Computed values

PtZrS2Se2 (C2/m)
functional: r²SCAN
mean electron mass: 0.43 electron masses

La4Te3SeS3 (C2), constrained to the Y4Te3SeS3 lattice
functional: GGA-PBEsol
lowest optical phonon at the zone centre (negative if imaginary): -56.34 cm⁻¹
mean electronic relative permittivity: 9.591
long-wavelength refractive index (mean over directions): 3.097

AgCuIn2Se4 (silver copper indium selenide) (I-42m)
functional: r²SCAN
energy of formation: -0.54 eV per atom

CdAu2Al intermetallic (P4/mmm)
functional: r²SCAN
energy of formation: -0.27 eV per atom

Ni2AuAg3 (P4/mmm)
functional: optB88-vdW
net moment: 0.08 μB per atom

ZnNiSb2 (zinc nickel antimonide) (P-3m1), constrained to the AuNiSb2 lattice
functional: r²SCAN
resistivity at 300 K: 23.0 μΩ cm

Nb2CrMn intermetallic (Fm-3m), +2% [001] uniaxial strain
functional: r²SCAN
remark: without LO-TO splitting
top optical phonon: 266 cm⁻¹

CaZrPbO5 (calcium zirconium lead oxide) (P-1)
functional: DD-RSH-CAM+SOC
computed band gap: 4.09 eV

Ca4Li2Na2SbAsP2 (Pm)
functional: GGA-PBEsol
mean electron mass: 0.43 electron masses

GaB2NP2 (P3m1)
functional: GGA-PBEsol
bulk modulus: 167 GPa

MgCd2HgTe4 (magnesium cadmium mercury telluride) (P-42m), at a pressure of 2 GPa
functional: HSE06
remark: without LO-TO splitting
top optical phonon: 265 cm⁻¹

Ga6AlAsSb6 (Imm2)
functional: optB86b-vdW
remark: doubtful: it includes the strain energy of another functional's geometry
energy of formation: -0.15 eV per atom